First-principles data

When NiAgRh₂ (I4/mmm, No. 139) is calculated with PET-OMat-S (machine-learned potential), the V/N is 14.2 Å³ per atom.
When SiSn (P3m1, No. 156) is calculated with DFT (PBEsol) (remark: without LO-TO splitting), the top zone-centre optical mode is 447 cm^-1.